Crystal, Symmetry, Functional, Density [g/cm³], Energy above competing phases [meV/atom], Cohesive energy [eV/atom]
Sb2Si2O7, Fdd2, r²SCAN, 3.53, 42, 5.37